DFT results

Compound; Method; Remark; Result
Pnna bismuth tantalate (010)/Fm-3m rubidium sulfide (110), coincidence cell 2; r2SCAN+rVV10; -; "work of separation 0.954 J/m²; shortest distance across 2.46 Å; interface dipole -0.557 eV"
Im-3m sodium(100)/Cmcm zirconium digermanide (010); r2SCAN+rVV10; -; "work of separation 1.42 J/m²; shortest distance across 2.90 Å; contact potential -2.66 eV"
Hf3Ba/a-ZrO2 stack; r2SCAN; "a learned potential made the glass; this method failed a lab check: effective work function on HfO₂"; effective work function 3.57 eV
F-43m gallium phosphide (100) on P6_3mc zinc oxide (11-20); r2SCAN+rVV10 with HSE06 band edges; -; "valence offset (film less substrate) 1.46 eV; conduction offset (film less substrate) 1.15 eV"